Ti17Ta3PtAu11C16 (0001) surface (space group P-3m1, no. 164) / RPBE (remark: on the PtAu3 side of (0001), next to Pt) / transition-state energy for splitting H2 in RPBE 0.02 eV / energy of H2's fragments side by side in RPBE -0.28 eV